Computed values

r²SCAN run on Al₅AuCo₄ in P4/mmm, 197Au Mössbauer effect finished: quadrupole splitting (Au) = 0.57 mm/s, field gradient Vzz (Au) = 5.00 ×10²¹ V/m², field gradient's asymmetry (Au) = 0.65
r²SCAN+SOC run on MnCd₂Rb₃Cl₉ in P3̄m1 finished: orbital moments (spins along a, Mn) = 0.004 μB, orbital moments (spins along [−0.10 −0.19 1], Mn) = 0.004 μB
r²SCAN run on Zn₆PtPd in P4/mmm finished: field gradient Vzz (Pt) = -1.77 ×10²¹ V/m², field gradient's asymmetry (Pt) = 0.00
r²SCAN run on Ag2GeS3 in Cc finished: hole polaron mass = 1.0 m_e
r²SCAN run on AuYb₃O₆ in P1̄ finished: field gradient Vzz (Au) = 12.7 ×10²¹ V/m², field gradient's asymmetry (Au) = 0.51, quadrupole coupling size (Au) = 168 MHz, highest NQR line (Au) = 87.4 MHz
GW (G0W0 from r²SCAN) run on Ba2YAg5S6 in C2/m finished: calculated band gap = 2.68 eV
r²SCAN run on GaAu₂Ag₆ in C2/m finished: field gradient Vzz (Au) = -2.82 ×10²¹ V/m², field gradient's asymmetry (Au) = 0.12, quadrupole coupling size (Au) = 37.2 MHz, highest NQR line (Au) = 18.7 MHz, field gradient Vzz (Ga) = 3.98 ×10²¹ V/m²
r²SCAN+rVV10 run on Ga₂Te₂S in Cc finished: rms displacement along one axis at 298 K (Ga) = 0.115 Å, rms displacement along one axis at 298 K (Te) = 0.124 Å, rms displacement along one axis at 298 K (S) = 0.111 Å